Computed values

According to r2SCAN, AgPt$_{2}$Rh (space group P4/mmm, #123) has a N(E$_{F}$) including spin-orbit coupling of 0.96 per eV per atom.

According to r2SCAN, TaTi$_{2}$Zr$_{3}$N$_{6}$ (space group C2/m, #12) has a N(E$_{F}$) including spin-orbit coupling of 0.40 per eV per atom and an atomization energy per atom with SOC of 6.96 eV atom⁻¹.

According to r2SCAN, Pd8AgBi2 (space group C2/m) has a N(E$_{F}$) including spin-orbit coupling of 0.39 per eV per atom.

According to r2SCAN, SnZn$_{3}$Mg$_{4}$ (space group P4/mmm, #123) has a N(E$_{F}$) including spin-orbit coupling of 0.34 per eV per atom.

According to r2SCAN, Sn$_{4}$Pd$_{4}$La$_{3}$ (space group Immm, #71) has a N(E$_{F}$) including spin-orbit coupling of 0.56 per eV per atom.

At the r2SCAN level, SnZnMg$_{4}$ (space group R-3m, #166) shows a N(E$_{F}$) including spin-orbit coupling of 0.38 per eV per atom.

According to r2SCAN, Zr6Bi2As (space group P-62m) has a N(E$_{F}$) including spin-orbit coupling of 0.73 per eV per atom.

According to r2SCAN, ZnIrYLa (space group F-43m, #216) has a N(E$_{F}$) including spin-orbit coupling of 0.49 per eV per atom and an atomization energy per atom with SOC of 4.50 eV atom⁻¹.